First-principles data

With HSE06 hybrid DFT, we obtain for Ag2HgSnS2TeSe (space group Cm) a mean electron mass of 0.09 m_e.
Calculations on CaNiCuSi2 (space group I-4m2) with HSE06 hybrid DFT yield an energy of formation of -0.47 eV/atom.
Calculations on Y2CoCuC (space group P4/mmm) with r2SCAN meta-GGA yield a density of states within about 0.2 eV of the Fermi level of 0.363 states/eV per atom, a Drude plasma energy (mean over directions) of 3.956 eV, a Drude plasma energy (in the basal plane) of 3.535 eV, a Drude plasma energy (along c) of 4.685 eV, a resistivity times mean free path, ρλ (mean over directions) of 16.73 10⁻¹⁶ Ω m² and a resistivity times mean free path, ρλ (in the basal plane) of 20.98 10⁻¹⁶ Ω m².
Calculations on LuInSi2O7 (space group C2) with r2SCAN meta-GGA yield a hole mass (harmonic mean over directions) of 2.984 m_e, a shear modulus (Hill average) of 66.75 GPa, a Young's modulus (Hill average) of 176.0 GPa, a highest zone-centre vibration of the computed cell of 1119 cm⁻¹, an energy of mixing from In2Si2O7 and Lu2Si2O7 in the C2/m structure of 5.422 meV/atom and a Poisson's ratio (Hill average) of 0.318.
Calculations on CaPdO3 (space group Cmcm) with DFT (PBEsol) yield a shear modulus (Hill average) of 77.50 GPa, a Young's modulus (Hill average) of 199.9 GPa, a Poisson's ratio (Hill average) of 0.290, a longitudinal speed of sound in a polycrystal of 6.702 km/s and a transverse speed of sound in a polycrystal of 3.647 km/s.
With Stillinger-Weber (force field), we obtain for Cd2HgTe3 (space group Imm2) a volume of 33.9 Å³/atom.
Calculations on B19 VPt (space group Pmma) (+4.5% uniaxial strain along [001], other dimensions held) with DFT (PBEsol) (remark: without LO-TO splitting) yield a top optical phonon of 226 cm-1.
With DFT-LDA, we obtain for MgLi2SiTe4 (space group I-42m) (+1% axial strain in the [100] direction) a volume of 28.7 Å³/atom.
With DFT (PBEsol), we obtain for Ag2HgCl2Br2 (space group C2) a volume of 28.9 Å³/atom.
With HSEsol, we obtain for Fe8Co2SnSi (space group I4/mmm) a density of states within about 0.4 eV of the Fermi level of 0.336 states/eV per atom, a spin polarisation near the Fermi level of -26.73 % and a largest spin moment on one atom of 3.181 μB.
Calculations on In3TeSeS (space group P3m1) with DFT (PBEsol) yield a lattice constant a of 4.151 Å, a lattice constant c of 10.10 Å, a density of 6.427 g/cm³ and a mean distance to the nearest neighbour of 2.877 Å.
With optB86b-vdW, we obtain for Hf4Nb4InSn (space group Cmmm) a density of states within about 0.2 eV of the Fermi level of 0.852 states/eV per atom.
With r2SCAN meta-GGA, we obtain for Mg2Zn4Se3Te3 (space group P3m1) (fixed Cd2Zn4Se3Te3 cell) a mean distance to the nearest neighbour of 2.577 Å and a mean distance from the Mg site to its 4 nearest neighbours of 2.675 Å.
With HSE06+D3(BJ), we obtain for HSbS2 (space group C2/m) ((010) in-plane biaxial strain of +1.6%) a lowest optical phonon at the zone centre (negative if imaginary) of -45.87 cm⁻¹.
With vdW-DF-C09, we obtain for AlIn3 (space group P6_3/mmc) a density of states within about 0.4 eV of the Fermi level of 0.467 states/eV per atom.
Calculations on MgSc2HfO6 (space group R-3) with r2SCAN meta-GGA yield an elastic constant C13 of 44.58 GPa, an elastic constant C33 of 154.1 GPa, an elastic constant C44 of 47.13 GPa, a Poisson's ratio (Hill average) of 0.250, a longitudinal speed of sound in a polycrystal of 6.604 km/s and a transverse speed of sound in a polycrystal of 3.812 km/s.
Calculations on CaNbO3 (space group R-3c) with HSE06 hybrid DFT yield a density of states within about 0.4 eV of the Fermi level of 0.272 states/eV per atom.
With r2SCAN meta-GGA, we obtain for Mg4SSe3 (space group Pm-3m) (-0.8% axial strain in the [110] direction) a volume of 19.6 Å³/atom.
With DFT (PBEsol), we obtain for ScCa2BiO6 (space group R3) (+2.25% shear strain between [0001] and [11-20]) a lowest optical phonon at the zone centre (negative if imaginary) of 169.2 cm⁻¹, a mean electronic relative permittivity of 4.941 and a long-wavelength refractive index (mean over directions) of 2.223.
Calculations on In3GaBi4 (space group I-42m) with DFT (PBEsol) yield a density of states within about 0.2 eV of the Fermi level of 0.097 states/eV per atom, a shear modulus (Hill average) of 15.42 GPa, a Young's modulus (Hill average) of 40.65 GPa, an elastic constant C11 of 50.96 GPa, an elastic constant C12 of 30.43 GPa and an elastic constant C13 of 30.51 GPa.
Calculations on Mo2N (space group P-31m) with PET-MAD-S 1.6 (machine-learned potential) yield a lowest optical phonon at the zone centre (negative if imaginary) of 150.7 cm⁻¹.
Calculations on BeCa2O3 (space group Imm2) with DFT (PBEsol) yield an energy of formation of -2.67 eV/atom.
With optB86b-vdW, we obtain for BaAg2Pb2 (space group I4/mmm) a volume of 28.6 Å³/atom.
Calculations on SnPt2S4Se2 (space group P3m1) (+1.5% axial strain in the [1-100] direction) with HSE06+D3(BJ) yield a calculated smallest direct gap of 1.441 eV, an energy relative to the unstrained cell of 2.173 meV/atom and a uniaxial stress, positive in tension of 2.407 GPa.